Calculated properties

We ran B3LYP-D4/C-PCM with 12 explicit outer waters on [AlCl(OH)(H2O)4]+ in aqueous media (S = 0 state in an octahedral environment) and found that its mean bond length from Al to Cl is 2.419 Å, its mean bond length from Al to hydroxide is 1.827 Å, its mean bond length from Al to water is 1.934 Å, its number of hydrogen bonds donated to the outer waters is 8 and its number of hydrogen bonds accepted from the outer waters is 5.